Computed values

| Formula | Symmetry | Method | Result |
|---|---|---|---|
| Ta₆CN₂ | P312, trigonal | GGA-PBE | mass per unit volume 15.28 g/cm^3; average distance from each atom to its closest neighbor 2.170 Å; a-axis length 5.345 Å; c-axis lattice parameter 4.944 Å; mean nearest-neighbour (NN) distance of nitrogen for a coordination number of 6 2.171 Å; mean nearest-neighbour (NN) distance of carbon for a coordination number of 6 2.175 Å |
| B₂Al₂AsPSb₂ | R3m, rhombohedral | GGA-PBEsol | mass per unit volume 4.432 g/cm^3; average distance from each atom to its closest neighbor 2.188 Å; a-axis length 3.806 Å; c-axis lattice parameter 38.09 Å; mean shortest distance from As to any other atom 2.084 Å; mean shortest distance from P to any other atom 1.972 Å |